DFT results

Calculations on polar orthorhombic (Pca21) HfO2 with Mg on 3.12% of the cation sites and compensating vacancies on 1.56% of the O sites (clamped to the polar phase's (111) plane at +3% biaxial strain, in its own lowest orientation, one quasi-random Hf31MgO63 cell) with r2SCAN+rVV10 yield an effective coordination number of Mg of 5.3, a mean bond length of Mg of 2.122 Å, an effective coordination number of Hf of 6.5, a mean bond length of Hf of 2.137 Å, an effective coordination number of O of 3.3 and a mean bond length of O of 2.138 Å.